DFT results

r2SCAN+SOC gives Mo2CrRh9 intermetallic in P4/mmm a Cr orbital moment for magnetization along the c axis of 0.010 Bohr magnetons and a μ_orb of Cr (spins ∥ a) of 0.001 Bohr magnetons.